Calculated properties

When gaseous AuMe (name: methylgold) is calculated with ωB97M-V//ωB97X-D3(BJ), the gold 6s content of the orbital vacated by vertical electron removal is 45 %, the carbon 2p content of the orbital vacated by vertical electron removal is 30 %, the gold 5d content of the orbital vacated by vertical electron removal is 22 % and the r_rms (ionized orbital, vertical ionization) is 1.6 angstrom.